Computed values

With HSEsol, we obtain for CoNi2Ga3 (P4/mmm) a calculated band gap of 0.0 eV.
Calculations on WMoGe₂Si₂ (110) (P4/mmm) (film 4.6 angstroms in thickness) with r2SCAN yield a N(E) within ~0.2 eV of EF of 0.755 states/eV per atom.
Calculations on a neutral vacancy on the Sr sublattice (V_Sr) (site 1 of 2) in Sr₄MoAlO₈ (Cmmm) (pure-element reservoirs, 28-atom supercell) with r2SCAN yield a defect formation enthalpy ΔHf of 4.5 eV.
With mBEEF, we obtain for CaCo₂SiGe (I4mm) a N(E) within ~0.4 eV of EF of 0.396 states/eV per atom.